Simulation summary

compound, space group, case, theory, remark, result
Cl3IK4Na4O2, "Amm2, no. 38", -, PBEsol, doubtful: it relaxed to a cell whose proportions differ from the given one's by over 8%, electron effective mass 0.40 m₀
Janus SSeSn, -, "2D sheet, 3 layers", r2SCAN+D3(BJ), doubtful, ionization energy 6.0 eV
Ru(111) slab, "Fm-3m, no. 225", 6.5 Å film, PBE, -, D(E) averaged from about 0.2 eV below to about 0.2 eV above EF 0.966 states/eV per atom
InPd2Sb(100) slab, "Pmma, no. 51", 10.5 Å film, PBE, -, D(E) averaged from about 0.2 eV below to about 0.2 eV above EF 0.328 states/eV per atom
GaPd2(010) slab, "Pnma, no. 62", 8.2 Å film, PBE, -, surface energy 1.3 J/m^2
AgAl6, "C2/m, no. 12", "substitutional magnesium impurity at the silver site (MgAg), 1 in 4", PBEsol, doubtful, energy of substitution 0.0 eV
ordered Ta0.2Nb0.8N, "P-6m2, no. 187", "neutral missing tantalum atom (VTa), 40-atom cell, from the pure elements", PBEsol, -, formation enthalpy 3.9 eV
Hf8N5, P-4m2, "neutral Hf vacancy (site 4 of 4), 26-atom cell, N-rich", r²SCAN, -, formation enthalpy 1.0 eV
HfO6SnZn2, "R3, no. 146", -, HSE03, -, calculated energy gap 4.2 eV
Ga2InN3, P21/m, -, PET-OMat-S (machine-learned potential), -, formation energy per atom 0.0 eV atom⁻¹
Pt2Si(101) slab, "I4/mmm, no. 139", 9.8 Å film, PBEsol, -, D(E) averaged from about 0.2 eV below to about 0.2 eV above EF 0.279 states/eV per atom
HfZrO4, I41/a, "(110) surface, 7.1 Å film", PBEsol, -, ionization energy 5.8 eV
B27 SiTi, -, "neutral missing titanium atom (VTi), 32-atom cell, Si-rich", PET-MAD-S 1.6 (machine-learned potential), -, formation enthalpy 1.5 eV
Fe2SeO6, P42/mnm, -, PBEsol, not the ground state, magnetic moment 0.3 μB per atom
HfO8Ti2Zr, "Pmm2, no. 25", -, r²SCAN, -, calculated largest Eg near the Fermi energy 2.449 eV; calculated ε(lowest unoccupied) − ε(highest occupied) 2.449 eV
HgZnSeTe, P3m1, "(11-20) surface, 8.5 Å film", r2SCAN+D4, -, ionization energy 5.5 eV